[GGA-PBEsol] La2Fe2CoPtB4 in No. 21 (remark: doubtful: it relaxed to a cell whose proportions differ from the given one's by over 8%): formation energy = -0.50 eV atom⁻¹
[r2SCAN+D3(BJ)-ATM] (010)-oriented SrScAgSeTe2 surface in No. 63, 14.1 Å thick film: theoretical VBM–CBM gap = 1.11 eV
[HSE] ordered Pb2CdTe0.5S0.5Se2 in No. 5: theoretical VBM–CBM gap = 0.78 eV
[HSE] (100)-oriented NbFeGe surface in No. 62, 12.5 Å thick film: density of states within about 0.2 eV of the Fermi energy = 0.553 states/eV per atom